DFT results

Sc6RuIn2 (space group P-62m, No. 189)
functional: r2SCAN
400–700 nm absorption cross section per volume of a sphere in water in the small-particle limit: 17 μm²/μm³
700–1350 nm absorption cross section per volume of a sphere in water in the small-particle limit: 7.0 μm²/μm³

Au6Ga2Sn (space group C2/m)
functional: r2SCAN
400–700 nm absorption cross section per volume of a sphere in water in the small-particle limit: 17 μm²/μm³
700–1350 nm absorption cross section per volume of a sphere in water in the small-particle limit: 2.5 μm²/μm³

Mg4Pd15Sn (space group P4/mmm)
functional: r2SCAN
400–700 nm absorption cross section per volume of a sphere in water in the small-particle limit: 16 μm²/μm³
700–1350 nm absorption cross section per volume of a sphere in water in the small-particle limit: 5.3 μm²/μm³

NiRh4 (space group Immm)
functional: r2SCAN
400–700 nm absorption cross section per volume of a sphere in water in the small-particle limit: 7.1 μm²/μm³
700–1350 nm absorption cross section per volume of a sphere in water in the small-particle limit: 1.5 μm²/μm³

ScHfB4 (space group P6/mmm, No. 191)
functional: r2SCAN
400–700 nm absorption cross section per volume of a sphere in water in the small-particle limit: 11 μm²/μm³
700–1350 nm absorption cross section per volume of a sphere in water in the small-particle limit: 12 μm²/μm³

Ca2MgSi2 (space group C2/m, No. 12)
functional: r2SCAN
400–700 nm absorption cross section per volume of a sphere in water in the small-particle limit: 10 μm²/μm³
700–1350 nm absorption cross section per volume of a sphere in water in the small-particle limit: 2.9 μm²/μm³

ScZr3Zn4 (space group P4/mmm, No. 123)
functional: r2SCAN
400–700 nm absorption cross section per volume of a sphere in water in the small-particle limit: 13 μm²/μm³
700–1350 nm absorption cross section per volume of a sphere in water in the small-particle limit: 4.7 μm²/μm³

Ti2V5Mo4 (space group C2/m)
functional: r2SCAN
400–700 nm absorption cross section per volume of a sphere in water in the small-particle limit: 11 μm²/μm³
700–1350 nm absorption cross section per volume of a sphere in water in the small-particle limit: 4.0 μm²/μm³